Calculated properties

Nb₂O₅ (space group #19), temp. 600 K by DFT-r2SCAN -> lattice thermal conductivity (a) 1.9 W/(m K), lattice thermal conductivity (b) 1.4 W/(m K), lattice thermal conductivity (c) 1.8 W/(m K)